Computed values

YCoC in P4_2/mmc, point defect O_C, 1/8 substitution by HSEsol → density of states N(E) averaged over approximately E_F ± 0.4 eV 0.188 states/eV per atom, spin polarization near E_F -1.14 %, largest single-site spin moment (m_max) 1.883 Bohr magnetons
kotulskite (PdTe) in P6_3/mmc, point defect Bi_Pd, 6.25% Bi-doped by DFT-PBEsol → density of states N(E) averaged over approximately E_F ± 0.4 eV 0.520 states/eV per atom